Simulation summary

## interstitial O2 in a-InGaZnO4 (cooling rate 270 K/ps), at a site beside a void where it rests at charge 0 as a triplet O2 molecule, with O bonded to In at 2.60 Å, and O bonded to Zn at 2.37 Å
HSE06 results
remark: a learned potential made the glass; not checked against measurements, and a related check on crystals missed; one site in one model
correlation energy U including structural relaxation: 0.47 eV

## gaseous PH2(OiPr), name: isopropoxyphosphine
binary-encounter-Bethe (BEB) theory on Hartree-Fock orbitals with an ωB97M-V threshold results
remark: not checked against measurements
total electron ionization cross section at 70 eV: 13.0 Å²
total electron ionization cross section at 100 eV: 12.7 Å²
total electron ionization cross section at 200 eV: 10.2 Å²
total electron ionization cross section at 500 eV: 5.97 Å²
total electron ionization cross section at 1000 eV: 3.62 Å²

## ZrO2 [Pca21], Pd on Zr's site
r²SCAN results
remark: the spin is unsure
on-site magnetic moment of Pd in the -1 charge state, integrated over the PAW sphere: 0.62 Bohr magnetons
on-site magnetic moment of Pd in the -3 charge state, integrated over the PAW sphere: 0.78 Bohr magnetons

## a free-standing (001) film of 6 cation layers cut from polar orthorhombic (Pca21) Hf0.5Zr0.5O2, polar axis c, Hf and Zr in alternate planes, with 4 H2O taken up on each face and 1 × (H⁺ taken off on the positive face and H⁺ added on the negative face) per 26 Å² cell
r2SCAN+rVV10 results
remark: not checked against measurements; some molecules are loosely bound and turn easily; sensitive to the arrangement of H; the k-mesh can miss a band edge
ionization potential of the positively poled surface: 6.58 eV
ionisation energy I of the surface with negative bound charge: 6.73 eV
E_ea (positively polarised face): 1.99 eV
E_ea (negatively polarised face): 2.14 eV
calculated bandgap (counting any surface states): 4.59 eV

## Os [P6_3/mmc], isolated 1.73 nm thick (0001) slab, 8 ML, T = 300 K, I ∥ [1-100]
PBEsol on rescaled r2SCAN geometries results
remark: not checked against measurements
ballistic Landauer conductance per width: 29.7 G₀/nm
ballistic conductance per unit cross-sectional area: 1.34 ×10¹⁵ S/m²
specific ballistic conductance (G/A) divided by its bulk value: 1.18
CRTA conductivity divided by the bulk value at identical τ: 1.01

## MgO [Fm-3m], vacant O site, charge +1, spin 1/2, about Oh symmetry, nucleus: Mg with 6 O at 2.09 to 2.14 Å, 2.91 Å from the atom with the most spin, mean of 24 alike
HSE06 results
remark: the isotropic part lacks core polarization
isotropic hyperfine constant a(²⁵Mg): -0.41 MHz
magnesium-25 anisotropic HFCC b defined by A∥ = a_iso + 2b: -0.05 MHz

## a-InZnO (In:Zn = 1:5), Zn atom (bonded to 5 O; to 4 O without the defect; 3.23 Å from the defect) at an O vacancy (charge +2; the missing O was bonded to 3 In; nearest metals In at 2.1 Å, In at 2.3 Å, In at 2.9 Å, Zn at 2.9 Å and Zn at 3.1 Å)
LAK on r2SCAN geometries results
remark: such values missed their lab check; a learned potential made the glass; includes a lasting rearrangement of the glass
zinc-67 quadrupolar coupling C_Q: 10.9 MHz

## bare monoclinic HfO2(001), C atom (bonded to 3 H and O) of intact adsorbed MeOH, coverage 0.95 per nm²
PBEsol ΔSCF on r2SCAN+rVV10 geometries results
remark: its lab check passed, but had no case like this; the surface is metastable, as it has a lower form; at best metastable, as a reacted form is lower
C 1s core-level binding energy (CLBE, from the surface's pre-adsorption vacuum level, aligned to one measured peak): 292.40 eV